Calculated properties

Formula; System; Functional; Remark; Result
amorphous In-Zn oxide (In:Zn = 2:1); "In atom (bonded to 6 O; 3.80 Å from the defect) (the lower in shift of 2 such) at an O vacancy holding one H (charge +1; as H on metal; the missing O was bonded to 3 In; nearest metals In at 2.0 Å, In at 2.3 Å, In at 3.4 Å, In at 3.6 Å and In at 3.8 Å)"; r2SCAN; "not checked against measurements; a learned potential made the glass; without the cell's charged background, about 0.2 eV higher per unit of positive charge; with the core hole its sign may differ"; "initial-state In 1s core-level binding energy shift relative to the In average in the defect-free film -0.42 eV; initial-state In 1s core-level binding energy shift relative to the same atom in the defect-free structure 0.03 eV"
amorphous In2O3; "In atom (bonded to 4 O; to 5 O without the defect; 3.16 Å from the defect) at interstitial H (charge -1; as H on metal; nearest metals In at 1.9 Å, In at 2.7 Å, In at 2.9 Å, In at 3.1 Å and In at 3.2 Å)"; r2SCAN; "not checked against measurements; a learned potential made the glass; usually not the lowest form at this charge; without the cell's charged background, about 0.2 eV higher per unit of positive charge; with the core hole its sign may differ"; "initial-state In 1s core-level binding energy shift relative to the In average in the defect-free film 0.17 eV; initial-state In 1s core-level binding energy shift relative to the same atom in the defect-free structure -0.06 eV"
amorphous 2:1:3 indium-gallium-zinc oxide; "In atom (with a share of the trapped electrons; neighbours O at 2.10, 2.30, 2.30, 2.39 and 2.43 Å; nearest metal In at 2.73 Å; 1.76 Å from the defect) at an O vacancy with one H 2.2 Å away (charge -1; as H on metal; the missing O was bonded to 1 Ga and 2 Zn; the metals nearest to the vacant site are In at 1.6 Å, In at 1.8 Å, Ga at 2.5 Å, Zn at 2.6 Å and Zn at 3.2 Å)"; r2SCAN; "not checked against measurements; a learned potential made the glass; the structure isn't a minimum in HSE06; metals trap two of the electrons, and in HSE06 such forms are almost never as stable as charge +1; includes a lasting rearrangement of the glass; without the cell's charged background, about 0.2 eV higher per unit of positive charge; with the core hole its sign may differ"; "initial-state In 1s core-level binding energy shift relative to the In average in the defect-free film 0.29 eV; initial-state In 1s core-level binding energy shift relative to the same atom in the defect-free structure 0.21 eV"
amorphous In-Ga oxide (In:Ga = 2:1); "In atom (bonded to 6 O; 2.75 Å from the defect) at an O vacancy (charge +2; the missing O was bonded to 4 In; nearest metals In at 1.8 Å, In at 2.3 Å, In at 2.5 Å, In at 2.8 Å and Ga at 3.5 Å)"; r2SCAN; "not checked against measurements; a learned potential made the glass; includes a lasting rearrangement of the glass; without the cell's charged background, about 0.2 eV higher per unit of positive charge; with the core hole its sign may differ"; "initial-state In 1s core-level binding energy shift relative to the In average in the defect-free film 0.09 eV; initial-state In 1s core-level binding energy shift relative to the same atom in the defect-free structure 0.16 eV"
amorphous 3:1:2 indium-gallium-zinc oxide; "In atom (with a share of the trapped electrons; neighbours O at 2.09, 2.14 and 2.19 Å; nearest metal Ga at 3.04 Å; 4.76 Å from the defect) at an O vacancy holding one H (charge -1; as H on metal; the missing O was bonded to 1 In and 2 Zn; nearest metals Zn at 1.8 Å, Zn at 2.0 Å, In at 2.1 Å, In at 3.3 Å and Ga at 3.4 Å)"; r2SCAN; "not checked against measurements; a learned potential made the glass; it may ionize in a larger cell; metals trap two of the electrons, and in HSE06 such forms are almost never as stable as charge +1; without the cell's charged background, about 0.2 eV higher per unit of positive charge; with the core hole its sign may differ"; "initial-state In 1s core-level binding energy shift relative to the In average in the defect-free film -0.10 eV; initial-state In 1s core-level binding energy shift relative to the same atom in the defect-free structure -0.16 eV"
amorphous In-Ga oxide (In:Ga = 1:1); "In atom (bonded to 6 O; 3.78 Å from the defect) at interstitial H (charge +1; as a hydroxyl; nearest metals In at 2.4 Å, Ga at 2.4 Å, Ga at 2.5 Å, In at 2.6 Å and In at 3.8 Å)"; r2SCAN; "not checked against measurements; a learned potential made the glass; without the cell's charged background, about 0.2 eV higher per unit of positive charge; with the core hole its sign may differ"; "initial-state In 1s core-level binding energy shift relative to the In average in the defect-free film -0.24 eV; initial-state In 1s core-level binding energy shift relative to the same atom in the defect-free structure 0.16 eV"
a-InGaZnO4 (cooling rate 270 K/ps); "In atom (with a share of the trapped electrons; neighbours O at 2.14, 2.20, 2.23 and 2.23 Å; nearest metal Zn at 2.58 Å; 1.97 Å from the defect) at an O vacancy with one H 3.0 Å away (charge -1; as H on metal; the missing O was bonded to 1 In, 1 Ga and 1 Zn; the metals nearest to the vacant site are Zn at 1.6 Å, In at 2.0 Å, Ga at 2.5 Å, Zn at 3.1 Å and Zn at 3.5 Å)"; r2SCAN; "not checked against measurements; a learned potential made the glass; it may ionize in a larger cell; metals trap two of the electrons, and in HSE06 such forms are almost never as stable as charge +1; includes a lasting rearrangement of the glass; without the cell's charged background, about 0.2 eV higher per unit of positive charge; with the core hole its sign may differ"; "initial-state In 1s core-level binding energy shift relative to the In average in the defect-free film -0.25 eV; initial-state In 1s core-level binding energy shift relative to the same atom in the defect-free structure 0.10 eV"
amorphous 2:3:1 indium-gallium-zinc oxide; "In atom (bonded to 4 O; to 5 O without the defect; 3.75 Å from the defect) at an O vacancy (charge +2; the missing O was bonded to 1 In and 2 Ga; nearest metals In at 1.9 Å, Ga at 2.5 Å, Ga at 2.6 Å, Ga at 3.0 Å and Ga at 3.3 Å)"; r2SCAN; "not checked against measurements; a learned potential made the glass; without the cell's charged background, about 0.2 eV higher per unit of positive charge; with the core hole its sign may differ"; "initial-state In 1s core-level binding energy shift relative to the In average in the defect-free film 0.10 eV; initial-state In 1s core-level binding energy shift relative to the same atom in the defect-free structure 0.15 eV"
amorphous 1:3:6 indium-gallium-zinc oxide; "In atom (with a share of the trapped electrons; neighbours O at 2.18, 2.18, 2.28 and 2.34 Å; nearest metal In at 3.16 Å; 2.04 Å from the defect) at an O vacancy (charge 0; the missing O was bonded to 3 In and 1 Zn; nearest metals In at 2.0 Å, Zn at 2.4 Å, In at 2.5 Å, In at 2.5 Å and In at 3.0 Å)"; r2SCAN; "not checked against measurements; a learned potential made the glass; it may ionize in a larger cell; with the core hole its sign may differ"; "initial-state In 1s core-level binding energy shift relative to the In average in the defect-free film 0.25 eV; initial-state In 1s core-level binding energy shift relative to the same atom in the defect-free structure -0.03 eV"
amorphous In-Zn-O with In:Zn = 5:1; "In atom (bonded to 6 O; 3.94 Å from the defect) at interstitial H (charge +1; as a hydroxyl; nearest metals In at 2.6 Å, In at 2.7 Å, In at 2.7 Å, In at 2.8 Å and In at 2.8 Å)"; r2SCAN; "not checked against measurements; a learned potential made the glass; without the cell's charged background, about 0.2 eV higher per unit of positive charge; with the core hole its sign may differ"; "initial-state In 1s core-level binding energy shift relative to the In average in the defect-free film 0.08 eV; initial-state In 1s core-level binding energy shift relative to the same atom in the defect-free structure -0.01 eV"
amorphous 5:1:6 indium-gallium-zinc oxide; "In atom (bonded to 6 O; 3.06 Å from the defect) at interstitial H (charge +1; as a hydroxyl; nearest metals Zn at 2.5 Å, Zn at 2.5 Å, Zn at 2.5 Å, Zn at 2.6 Å and Zn at 2.8 Å)"; r2SCAN; "not checked against measurements; a learned potential made the glass; includes a lasting rearrangement of the glass; without the cell's charged background, about 0.2 eV higher per unit of positive charge; with the core hole its sign may differ"; "initial-state In 1s core-level binding energy shift relative to the In average in the defect-free film 0.39 eV; initial-state In 1s core-level binding energy shift relative to the same atom in the defect-free structure -0.05 eV"
amorphous In-Zn-O with In:Zn = 1:1; "In atom (with a share of the trapped electrons; neighbours O at 2.22, 2.27, 2.29 and 2.58 Å; H at 2.02 Å; nearest metal Zn at 2.79 Å; 1.53 Å from the defect) at an O vacancy with one H 2.3 Å away (charge -1; as H on metal; the missing O was bonded to 1 In and 3 Zn; the metals nearest to the vacant site are In at 1.5 Å, Zn at 1.7 Å, Zn at 1.9 Å, Zn at 2.4 Å and Zn at 3.4 Å)"; r2SCAN; "not checked against measurements; a learned potential made the glass; it may ionize in a larger cell; metals trap two of the electrons, and in HSE06 such forms are almost never as stable as charge +1; without the cell's charged background, about 0.2 eV higher per unit of positive charge; with the core hole its sign may differ"; "initial-state In 1s core-level binding energy shift relative to the In average in the defect-free film 0.63 eV; initial-state In 1s core-level binding energy shift relative to the same atom in the defect-free structure 0.57 eV"
amorphous In-Ga-Zn oxide (In:Ga:Zn = 1:2:1); "In atom (neighbours O at 2.09, 2.10, 2.12, 2.17, 2.21 and 2.22 Å; nearest metal Zn at 3.10 Å), defect-free, quenched sample 5"; r2SCAN; "not checked against measurements; a learned potential made the glass"; initial-state In 1s core-level binding energy shift relative to the In average in the defect-free film -0.49 eV
amorphous 3:1:1 indium-gallium-zinc oxide; "In atom (bonded to 6 O; 3.15 Å from the defect) at interstitial H (charge -1; as H on metal; nearest metals In at 1.8 Å, In at 1.9 Å, In at 3.1 Å, In at 3.3 Å and Ga at 3.4 Å)"; r2SCAN; "not checked against measurements; a learned potential made the glass; usually not the lowest form at this charge; without the cell's charged background, about 0.2 eV higher per unit of positive charge; with the core hole its sign may differ"; "initial-state In 1s core-level binding energy shift relative to the In average in the defect-free film -0.24 eV; initial-state In 1s core-level binding energy shift relative to the same atom in the defect-free structure 0.06 eV"
amorphous 5:1:3 indium-gallium-zinc oxide; "In atom (bonded to 7 O; 3.81 Å from the defect) at an O vacancy holding one H (charge -1; as H on metal; the missing O was bonded to 4 In; nearest metals In at 1.8 Å, In at 1.9 Å, In at 2.1 Å, In at 2.8 Å and Ga at 3.7 Å)"; r2SCAN; "not checked against measurements; a learned potential made the glass; it may ionize in a larger cell; metals trap two of the electrons, and in HSE06 such forms are almost never as stable as charge +1; without the cell's charged background, about 0.2 eV higher per unit of positive charge; with the core hole its sign may differ"; "initial-state In 1s core-level binding energy shift relative to the In average in the defect-free film 0.12 eV; initial-state In 1s core-level binding energy shift relative to the same atom in the defect-free structure 0.04 eV"
amorphous 3:2:1 indium-gallium-zinc oxide; "In atom (bonded to 5 O; to 6 O without the defect; 2.30 Å from the defect) at an O vacancy (charge 0; the missing O was bonded to 3 In; nearest metals In at 1.7 Å, In at 2.0 Å, In at 2.3 Å, Ga at 3.0 Å and Ga at 3.5 Å)"; r2SCAN; "not checked against measurements; a learned potential made the glass; with the core hole its sign may differ"; "initial-state In 1s core-level binding energy shift relative to the In average in the defect-free film 0.24 eV; initial-state In 1s core-level binding energy shift relative to the same atom in the defect-free structure 0.49 eV"